Computed values

The etch step (*Si)2(*SiCl)CCl + HCl(g) → (*Si)(*SiCl)CHCl + *SiCl (HCl breaking the C-Si back bond; C in place of the reacting Si atom) on Si(100)-2×1 with the dangling bond of every dimer atom saturated by one Cl (simulation box with 1.18 nm² in-plane area) was studied in r²SCAN+rVV10, where its final-state length of the newly formed C–H bond equals 1.09 Å and its final-state length of the newly formed Si–Cl bond equals 2.12 Å.